{"compound": "Ti3VAl2C2", "space_group": "P3m1", "method": "DFT-r2SCAN", "average atomic basin volume of titanium from Bader analysis [Å³]": 9.9, "average atomic basin volume of vanadium from Bader analysis [Å³]": 10.8, "average atomic basin volume of aluminum from Bader analysis [Å³]": 20.7, "average atomic basin volume of carbon from Bader analysis [Å³]": 12.2}
{"compound": "YVGe3", "space_group": "P63/mmc", "method": "DFT-r2SCAN", "average atomic basin volume of yttrium from Bader analysis [Å³]": 15.7, "average atomic basin volume of vanadium from Bader analysis [Å³]": 11.4, "average atomic basin volume of germanium from Bader analysis [Å³]": 21.8}
{"compound": "AgH4F5", "space_group": "I41/a", "method": "DFT-r2SCAN", "average atomic basin volume of silver from Bader analysis [Å³]": 19.7, "average atomic basin volume of hydrogen from Bader analysis [Å³]": 0.9, "average atomic basin volume of fluorine from Bader analysis [Å³]": 16.1}
{"compound": "NaWBr6", "space_group": "C2/c", "method": "r²SCAN+U+rVV10", "average atomic basin volume of sodium from Bader analysis [Å³]": 10.8, "average atomic basin volume of tungsten from Bader analysis [Å³]": 13.3, "average atomic basin volume of bromine from Bader analysis [Å³]": 35.8}